formula	case	functional	remark	reaction energy to the adsorbed products, relative to the separated reactants [eV]
Si0.5Ge0.5(100) with OH on the Si end and H on the Ge end of each dimer, placed on alternate sides of the row	reaction MoOCl4 → MoOCl3* + Cl* (opening one of the surface's Si-Ge bonds), surface cell area 1.22 nm²	optB88-vdW//r²SCAN+rVV10	not checked against measurements; one random arrangement of the alloy	-1.62